Computed values

r2SCAN+U and HSE06 run on Ca₂ZrWO₆ [P2₁/c, No. 14] finished: highest polar longitudinal frequency = 721 cm-1
r2SCAN+SOC run on BaAl(BO3)F2 [P-62c], holes (remark: The holes are so heavy that they may hop rather than move in bands, which the calculation assumes) finished: Seebeck coefficient at 600 K (doping 1e+18 per cm³) = 846 μV/K, Seebeck coefficient at 600 K (doping 1e+19 per cm³) = 647 μV/K, Seebeck coefficient at 600 K (doping 1e+20 per cm³) = 449 μV/K, Seebeck coefficient at 600 K (doping 1e+21 per cm³) = 248 μV/K
DFT (r2SCAN) run on YOF [Pnma] (remark: without LO-TO splitting) finished: highest zone-center phonon = 586 cm⁻¹
HSE06+SOC run on Ca₂MgBiSb [Cmc2₁, No. 36], CB electrons finished: Seebeck coefficient at 900 K (doping 1e+18 per cm³) = -77 μV/K, Seebeck coefficient at 900 K (doping 1e+19 per cm³) = -270 μV/K, Seebeck coefficient at 900 K (doping 1e+20 per cm³) = -149 μV/K
r2SCAN+SOC run on SrHfV₂O₈ [C2/m, No. 12], CB electrons finished: Seebeck coefficient at 300 K (doping 1e+18 per cm³) = -548 μV/K, Seebeck coefficient at 300 K (doping 1e+19 per cm³) = -351 μV/K, Seebeck coefficient at 300 K (doping 1e+20 per cm³) = -169 μV/K, Seebeck coefficient at 300 K (doping 1e+21 per cm³) = -39 μV/K
r2SCAN+SOC run on CaPtSi₃ [I4mm, No. 107] (remark: The undoped crystal's own electrons and holes change the coefficient by 10 μV/K or more up to 10²¹ per cm³ at 300 K, up to 10²¹ at 600 K and up to 10²¹ at 900 K, and the second set's often at heavier doping and lower temperature too. Those values, of which some even have their sign reversed, hang on the overlap, and on giving electrons and holes the same relaxation time) finished: undoped Seebeck coefficient with scattering by density of states (300 K) = -4 μV/K, undoped Seebeck coefficient with scattering by density of states (600 K) = -5 μV/K, undoped Seebeck coefficient with scattering by density of states (900 K) = -7 μV/K
DFT (r2SCAN) run on Zr4GaN2 [Cmcm] finished: plasma energy = 3.3 eV, root mean square Fermi speed = 0.44 ×10⁶ m/s, states of both spins at Fermi level = 0.33 per eV per atom, electron phonon coupling lambda = 0.34, transport electron phonon coupling = 0.37, phonon energy below which half of the transport coupling lies = 22 meV
HSE06+SOC run on Y2Ag2TeSe3 [Cm], holes finished: Seebeck coefficient at 600 K (doping 1e+18 per cm³) = 478 μV/K, Seebeck coefficient at 600 K (doping 1e+19 per cm³) = 284 μV/K, Seebeck coefficient at 600 K (doping 1e+20 per cm³) = 121 μV/K, Seebeck coefficient at 600 K (doping 1e+21 per cm³) = 69 μV/K
r2SCAN+SOC run on SrLaAuO₃ [Cmcm, No. 63], CB electrons finished: highest power factor over relaxation time (300 K) = 12 ×10¹⁰ W/(m K² s), highest power factor over relaxation time (600 K) = 23 ×10¹⁰ W/(m K² s), highest power factor over relaxation time (900 K) = 33 ×10¹⁰ W/(m K² s)
r2SCAN+rVV10 run on Sr₂GaAlTe₅ [Cmc2₁, No. 36] finished: non-polar reference's energy above the crystal = 113 meV/atom
DFT (r2SCAN) run on BaZrGe₃O₉ [P6̄c2, No. 188] finished: highest polar longitudinal frequency = 915 cm-1
r2SCAN+SOC run on HgBeTe₂ [I4̄2d, No. 122], CB electrons finished: highest power factor over relaxation time (300 K) = 15 ×10¹⁰ W/(m K² s), highest power factor over relaxation time (600 K) = 44 ×10¹⁰ W/(m K² s), highest power factor over relaxation time (900 K) = 74 ×10¹⁰ W/(m K² s)
DFT (r2SCAN) run on Ti3TaN4 [Pm-3m], N 1s core level, reference: TiN, in space group 225 finished: binding energy from the Fermi level = 397.57 eV, binding energy shift = 0.40 eV, initial state part of the shift = 0.39 eV, screening part of the shift = 0.00 eV
r2SCAN+rVV10 run on ZrCl3 [C2/m] finished: rms displacement along one axis at 0 K (Zr) = 0.042 Å, rms displacement along one axis at 0 K (Cl) = 0.060 Å
HSE06+SOC run on Cu₂ZnSiSeS₃ [Cm, No. 8], holes finished: Seebeck coefficient at 300 K (doping 1e+18 per cm³) = 513 μV/K, Seebeck coefficient at 300 K (doping 1e+19 per cm³) = 320 μV/K, Seebeck coefficient at 300 K (doping 1e+20 per cm³) = 165 μV/K, Seebeck coefficient at 300 K (doping 1e+21 per cm³) = 89 μV/K
HSE06+SOC run on Ba(BrO₃)₂·H₂O [C2/c, No. 15], CB electrons finished: Seebeck coefficient at 900 K (doping 1e+18 per cm³) = -745 μV/K, Seebeck coefficient at 900 K (doping 1e+19 per cm³) = -546 μV/K, Seebeck coefficient at 900 K (doping 1e+20 per cm³) = -348 μV/K, Seebeck coefficient at 900 K (doping 1e+21 per cm³) = -154 μV/K
r2SCAN+U run on SrFe3(P2O7)2 [P21/c], at 600 K finished: lattice thermal conductivity (a) = 1.9 W/(m K), lattice thermal conductivity (b) = 1.6 W/(m K), lattice thermal conductivity (c) = 1.9 W/(m K)
DFT (r2SCAN) run on copper nitride [Pm3̄m, No. 221] finished: highest polar longitudinal frequency = 678 cm-1
DFT (r2SCAN) run on BaHfN2 [P4/nmm] finished: highest polar longitudinal frequency = 748 cm-1
DFT (r2SCAN) run on beryllium telluride [F4̄3m, No. 216] finished: specific heat at 300 K = 0.307 J/(g K)
r2SCAN+SOC run on AlVO4 [P63mc], electrons finished: highest power factor over relaxation time (300 K) = 14 ×10¹⁰ W/(m K² s), highest power factor over relaxation time (600 K) = 19 ×10¹⁰ W/(m K² s), highest power factor over relaxation time (900 K) = 19 ×10¹⁰ W/(m K² s)
r2SCAN+U run on ZnNi4O5 [Immm] finished: mean on site force constant (Zn) = 146 N/m, mean on site force constant (Ni) = 202 N/m, mean on site force constant (O) = 165 N/m
DFT (r2SCAN) run on B2 MgAu finished: plasma energy = 9.0 eV, root mean square Fermi speed = 1.43 ×10⁶ m/s, states of both spins at Fermi level = 0.26 per eV per atom, electron phonon coupling lambda = 0.39, transport electron phonon coupling = 0.43, phonon energy below which half of the transport coupling lies = 6.7 meV
r2SCAN+SOC run on laffittite (AgHgAsS₃) finished: undoped Seebeck coefficient with scattering by density of states (900 K) = -840 μV/K